According to r2SCAN+rVV10, RhBa4O2 [No. 63] has a volume of 25.8 Å³/atom.
According to r2SCAN+U, CrAg2F6 [No. 2] has a field gradient Vzz (Ag) of 8.59 ×10²¹ V/m², a field gradient's asymmetry (Ag) of 0.28, a field gradient Vzz (Cr) of 7.38 ×10²¹ V/m², a field gradient's asymmetry (Cr) of 0.65, a quadrupole coupling size (Cr) of 26.8 MHz and a highest NQR line (Cr) of 14.3 MHz.
According to r2SCAN meta-GGA, the 119Sn Mössbauer effect in SnNiGe [No. 62] has an isomer shift against CaSnO3 or SnO2 (Sn) of 1.90 mm/s, a quadrupole splitting (Sn) of -0.29 mm/s, a field gradient Vzz (Sn) of 3.42 ×10²¹ V/m² and a field gradient's asymmetry (Sn) of 0.31.
According to r2SCAN meta-GGA, Pt5As [C2/m] has a mean Bader charge (Pt) of -0.11 e and a mean Bader charge (As) of 0.57 e.
At the r2SCAN meta-GGA level, NaTaAs2O8 [No. 12] shows an electrons per atom (filled shells, O 2p) of 4.9 and a band centre from the valence band top (filled shells, O 2p) of -2.94 eV.
According to r2SCAN meta-GGA, Sm3SbO3 [No. 12] has an electron density of states mass of 3.5 m_e, an effective density of conduction states at 300 K of 1.6e+20 per cm³, a distance to the next conduction band of 0.20 eV, a hole mass of 0.33 m_e, a hole density of states mass of 1.5 m_e and an effective density of valence states at 300 K of 4.7e+19 per cm³.
According to r2SCAN meta-GGA, Hf5Ga2C3 [R-3m] has a shear modulus of 122 GPa, a Young's modulus of 292 GPa, a Poisson ratio of 0.20, a density of 11.4 g/cm³, a hydrostatic bulk modulus of 161 GPa and a universal anisotropy index of 0.04.
According to r2SCAN meta-GGA, Li2SbCO7P [No. 11] has an electron density of states mass of 5.2 m_e, an effective density of conduction states at 300 K of 3e+20 per cm³, a distance to the next conduction band of 0.00 eV, a hole mass of 1.3 m_e, a hole density of states mass of 4.1 m_e and an effective density of valence states at 300 K of 2.1e+20 per cm³.
At the r2SCAN meta-GGA level, Sr(OH)2 [Pnma] shows an elastic constant (C44) of 14.9 GPa, an elastic constant (C55) of 22.3 GPa and an elastic constant (C66) of 20.6 GPa.
According to r2SCAN+rVV10, Ca4SbNTe [No. 63] has a field gradient Vzz (Sb) of -5.74 ×10²¹ V/m², a field gradient's asymmetry (Sb) of 0.20, a quadrupole coupling size (Sb) of 75.4 MHz, a highest NQR line (Sb) of 22.4 MHz, a field gradient Vzz (N) of 1.50 ×10²¹ V/m² and a field gradient's asymmetry (N) of 0.05.
According to r2SCAN meta-GGA, Ni2Mg2La [No. 139] has a states at the Fermi level per eV per atom of its element (La 5d) of 0.84, a states at the Fermi level per eV per atom of its element (La 4f) of 0.081 and a states at the Fermi level per eV per atom of its element (Ni 3d) of 0.45.
According to r2SCAN meta-GGA, SnTiO4 [No. 109] has a shear modulus of 103 GPa, a Young's modulus of 268 GPa, a Poisson ratio of 0.30, a density of 5.66 g/cm³, a hydrostatic bulk modulus of 215 GPa and a universal anisotropy index of 1.7.
At the r2SCAN meta-GGA level, Al2Cu2La3 [No. 71] shows a volume of 24.9 Å³/atom.
According to r2SCAN meta-GGA, KLiRu2O8 [C2/m] has a quadrupole coupling size (Li) of 0.047 MHz, a highest NQR line (Li) of 0.026 MHz, a field gradient Vzz (Ru) of -4.67 ×10²¹ V/m², a field gradient's asymmetry (Ru) of 0.02, a quadrupole coupling size (Ru) of 52.0 MHz and a highest NQR line (Ru) of 15.6 MHz.
According to r2SCAN meta-GGA, Co7B3 [No. 186] has an energy of formation of -0.13 eV/atom.
According to r2SCAN meta-GGA, ScPtZn3 [P21/m] has a mean Bader basin volume (Sc) of 11.4 Å³, a mean Bader basin volume (Pt) of 23.6 Å³ and a mean Bader basin volume (Zn) of 14.8 Å³.
According to r2SCAN+rVV10, Ba2Pd6BiTe [C2/m] has a unscreened plasma energy of free electrons of 2.75 eV, a least unscreened plasma energy over polarisations of 2.56 eV, a lowest plasmon of 21.19 eV, a sunlight absorbed by an opaque piece of 51 %, a daylight through a 10 nm film of 30 % and a width of hyperbolic range of 0.00 eV.
According to r2SCAN+rVV10, ReBrCl3 [No. 12] has a nearest neighbours (Re–Cl) of 2.30 Å and a nearest neighbours (Re–Br) of 2.60 Å.
At the r2SCAN+U shifted to the HSE06 gap level, Al15Fe9O32 [No. 5] shows a computed onset above band gap of 1.37 eV, an onset of direct absorption at 10 per μm of 5.70 eV, a direct absorption at 589 nm of 0.060 per μm and an efficiency of an ideal solar cell 0.5 μm thick by direct absorption of 4.4 %.
According to r2SCAN meta-GGA, Ba2Pt2In [C2/c] has a reflectance (450 nm) of 40 %, a reflectance (550 nm) of 53 %, a reflectance (633 nm) of 55 % and a reflectance (650 nm) of 55 %.
At the r2SCAN meta-GGA level, CaCu5-type Fe5Gd shows a computed band gap of 0.00 eV.
At the r2SCAN meta-GGA level, BaRh3Ge2 [P6/mmm] (remark: metallic, and in good metals electrons carry most of the heat) shows a bulk over shear modulus of 1.91, a longitudinal sound speed of 5.08 km/s, a transverse sound speed of 2.82 km/s, a mean sound speed of 3.14 km/s, a Debye temperature of 355 K and a minimum lattice thermal conductivity of 0.86 W/(m K).
At the r2SCAN meta-GGA level, AlInTi4 [No. 12] shows a volume of 17.6 Å³/atom.
According to r2SCAN meta-GGA, Al3Cu2IrHf3 [No. 189] has an interband ε2 (3 eV) of 13 and an interband ε2 (5 eV) of 9.2.